The reaction C4H7O2* + H2O → nPrCOOH + OH* at a full inhibitor layer of butanoic acid (bound by nPrCOOH + OH* → C4H7O2* + H2O; 5.0 per nm²) on amorphous HfO₂ with 6.7 OH/nm² (in-plane cell area 1.19 nm²) was studied in HSE06-D3(BJ)//r2SCAN+rVV10 (remark: r2SCAN+rVV10 missed its lab check on layers' densities and losses; one patch of a glass that a learned potential made), where its reaction energy including product desorption, relative to the separated reactants equals 1.27 eV.
Within r2SCAN+rVV10, the reaction Mo(CO)6 → Mo(CO)5* + CO* at a full inhibitor layer of CF3COOH (bound by CF3COOH → C2O2F3* + ½ H2; 5.6 per nm²), less one molecule per cell, on bare TiN(100) (1.78 nm² cell) (remark: not checked against measurements) is found to have a reaction energy to the adsorbed products, relative to the separated reactants of 0.07 eV.